| Crystal | Symmetry | System | Theory | Remark | Result |
|---|---|---|---|---|---|
| m-hafnium dioxide | - | interstitial Co, in the lowest form on its migration path | hybrid DFT (HSE06) | a rival form or path lies close; not checked against measurements | relaxation volume in charge state +2 with the Fermi level at the valence band maximum 5.7 Å³; trace of the relaxation volume tensor for q = +2, EF at the CBM 5.8 Å³ |
| beta-silicon nitride | #176 | interstitial O next to interstitial O, in its lowest form at each charge | DFT (r2SCAN) | not checked against measurements | relaxation volume in charge state -1 with the Fermi level at the valence band maximum 11.9 Å³; trace of the relaxation volume tensor for q = -1, EF at the CBM 9.6 Å³ |
| 4H-silicon carbide | - | interstitial Li, in the lowest form on its migration path | DFT (PBEsol) | a rival form or path lies close; not checked against measurements | relaxation volume in charge state +1 with the Fermi level at the valence band maximum 4.9 Å³; trace of the relaxation volume tensor for q = +1, EF at the CBM 5.1 Å³ |
| aluminum nitride | - | N interstitial next to a B substitutional on Al, in its lowest form at each charge | hybrid DFT (HSE06) | not checked against measurements | relaxation volume ΔV_rel of the 0 charge state 0.1 Å³; slope of the defect formation energy versus biaxial strain in the (001) plane (tensile positive) for charge state 0 -61 meV/%; lowest slope of formation energy vs. tensile strain among defect orientations, uniaxial stress along [100], charge 0 -71 meV/%; strain derivative of the defect formation energy for uniaxial stress along [100] (tensile strain positive), charge state 0, maximum over defect orientations 77 meV/% |
| gallium(III) nitride | - | Sb substitutional on N, in its lowest form at each charge | DFT (r2SCAN) | not checked against measurements | relaxation volume ΔV_rel of the 0 charge state 24.5 Å³; slope of the defect formation energy versus biaxial strain in the (001) plane (tensile positive) for charge state 0 -450 meV/%; strain derivative of the defect formation energy under uniaxial tension along [100], charge state 0 -152 meV/% |
| silicon | - | Zn-vacancy complex, in its lowest form at each charge | DD-r²SCAN | - | relaxation volume in charge state -1 with the Fermi level at the valence band maximum -23.9 Å³; trace of the relaxation volume tensor for q = -1, EF at the CBM -21.2 Å³; (dE_f/dε_∥)_min over orientations, (001) biaxial strain, tension positive, q = -1, EF = E_VBM 178 meV/%; (dE_f/dε_∥)_max over orientations, (001) biaxial strain, tension positive, q = -1, EF = E_VBM 204 meV/%; strain derivative of the defect formation energy for uniaxial stress along [110] (tensile strain positive), charge state -1, EF at the VBM, minimum over defect orientations 16 meV/%; formation energy change per unit tensile strain under [110] uniaxial stress, highest value over orientations, q = -1, EF at the valence band maximum 151 meV/% |